Simulation summary

[r²SCAN] Zn2NiO4 [Imma], (011) surface, ending in Ni over Zn: vacuum work function = 3.74 eV
[r²SCAN] tetragonal U2RhIn8(113) surface [No. 123], top layer 2 In, then UIn: vacuum work function = 4.04 eV
[r²SCAN] tetragonal ordered Hg0.2Cd0.8O(110) surface [No. 87], top layer CdO, then CdO and CdO: vacuum work function = 4.76 eV
[r²SCAN] rhombohedral AgMn3Cr8S16(0001) surface [No. 160], top layer Mn, then 3 S and S: vacuum work function = 6.30 eV
[r²SCAN] Hf2InN [P63/mmc], (10-11) surface, ending in half a plane of N over In: vacuum work function = 3.87 eV
[r²SCAN] hexagonal V4GaC3(10-10) surface [No. 194], top layer Ga (out of V2GaC2), then 2 V (out of V4C2), 2 C (out of V2GaC2), V2Ga (out of V2GaC2), V2C2 (out of V4C2), V2C2 (out of V2GaC2) and V2GaC2: vacuum work function = 4.23 eV
[r²SCAN] monoclinic ScZr5N6(10-1) surface [No. 12], top layer ScZr5N6, then ScZr5N6: vacuum work function = 2.03 eV
[r2SCAN+rVV10] Sr2As [I4/mmm], (001) surface, ending in Sr over As: vacuum work function = 1.72 eV
[r²SCAN] orthorhombic LaYNiPd(001) surface [No. 38], top layer La, then Pd: vacuum work function = 2.59 eV
[r²SCAN] Heusler Ni2HfAl [Fm-3m], (111) surface, ending in Hf over Ni: vacuum work function = 2.81 eV
[r²SCAN] monoclinic Ti5S8(001) surface [No. 12], top layer 2 S, then 3 Ti: vacuum work function = 4.69 eV
[r²SCAN] tetragonal Sc2AuGa2(110) surface [No. 127], top layer Ga, then Sc: vacuum work function = 3.66 eV
[r²SCAN] half-Heusler ErPtSb(100) surface, top layer Pt, then ErSb: vacuum work function = 3.76 eV
[r2SCAN+rVV10] La6Ir2TeSe3 [C2/m], (100) surface, ending in La over TeSe: vacuum work function = 2.66 eV
[r²SCAN] Ti3Al4C6 [R-3m], (0001) surface, ending in Al over C: vacuum work function = 3.79 eV
[r²SCAN] Mn3Co4Ga [I4/mmm], (001) surface, ending in MnGa over 2 Co: vacuum work function = 3.89 eV
[r²SCAN] rhombohedral Sc4IrCu2Al(01-12) surface [No. 166], top layer Cu, then Sc: vacuum work function = 3.05 eV
[r²SCAN] rhombohedral Ti2AlN(01-12) surface [No. 160], top layer Ti, then N, Ti and Al: vacuum work function = 3.37 eV